Formula  Case  Functional  Remark  ΔE relative to on-surface O [eV]
interstitial O in the subsurface of Al/Ir-terminated IrAl(110)  the most weakly bound atom of an adsorbed layer of 5.9 O atoms/nm² (3 per cell), with the others left on the surface, most stable site up to 2.15 Å deep  BEEF-vdW on rescaled rev-vdW-DF2 geometries  the same calculation in rev-vdW-DF2 missed its lab check on pure metals; metastable, as a structure with another adatom moved lies lower  2.64
subsurface interstitial O under the Ni/Si-terminated NiSi(111) surface  axes b < a < c, the most weakly bound atom of an adsorbed layer of 10.4 O atoms/nm² (8 per cell), with the others left on the surface, most stable site 2.15 to 4.3 Å deep  BEEF-vdW on rescaled rev-vdW-DF2 geometries  the same calculation in rev-vdW-DF2 missed its lab check on pure metals; the layer reconstructs the surface, and other reconstructions may be lower  2.44